Calculated properties

r²SCAN molecular dynamics run on rearranged form of amorphous SiO2 with F, one impact of a neutral 25 eV Ar atom, incident along the normal, aimed at a point 0.1 Å from the middle of the widest gap between the top atoms, on a line that passes 1.84 Å from F 0.5 Å below the top and 1.56 Å from O 1.2 Å below the top, slab at 0 K, depths below the host's highest atom, negative above it (remark: one trajectory, not a mean; a learned potential made the glass) finished: projectile depth at 39.8 fs = 1.61 Å, projectile depth at 47 fs = 2.18 Å, projectile depth at 55.6 fs = 2.69 Å, projectile depth at 118 fs = 2.71 Å, projectile depth at 224.2 fs = 1.16 Å, projectile depth at 335.9 fs = -0.24 Å
r²SCAN molecular dynamics run on monolayer of MoS2, one impact of a neutral 25 eV Ar atom, incident along the normal, on a line that passes 1.44 Å from S at the top and 1.89 Å from S at the top, slab at 0 K, depths below the host's highest atom, negative above it (remark: one trajectory, not a mean) finished: projectile depth at 77.1 fs = 0.36 Å, projectile depth at 155 fs = -0.39 Å, projectile depth at 187.5 fs = -1.56 Å, projectile depth at 199.2 fs = -2.17 Å, projectile depth at 221.5 fs = -3.36 Å
r²SCAN molecular dynamics run on clean W(100), one impact of a neutral 15 eV He atom, normal incidence, impact parameters 0.55 Å to top-layer W and 1.49 Å to W at depth 1.5 Å, slab at 0 K, depth measured from the topmost host atom, positive inward (remark: one trajectory, not a mean) finished: projectile depth at 0.5 fs = -3.47 Å, projectile depth at 2.9 fs = -2.82 Å, projectile depth at 5.3 fs = -2.17 Å, projectile depth at 7.8 fs = -1.52 Å, projectile depth at 11 fs = -0.92 Å, projectile depth at 11.5 fs = -0.92 Å
r²SCAN molecular dynamics run on bare Si(100)-p(2×2) surface with asymmetric dimers, one impact of a neutral 12 eV H atom, incident along the normal, aimed at a point 0.1 Å from the middle of the widest gap between the top atoms, on a line that passes 2.00 Å from Si 1.4 Å below the top and 0.10 Å from Si 2.7 Å below the top, slab at 0 K, depths below the host's highest atom, negative above it (remark: one trajectory, not a mean) finished: projectile depth at 0.2 fs = -0.86 Å, projectile depth at 1.5 fs = -0.23 Å, projectile depth at 2.8 fs = 0.40 Å, projectile depth at 4.1 fs = 1.03 Å, projectile depth at 5.4 fs = 1.65 Å, projectile depth at 6.4 fs = 1.86 Å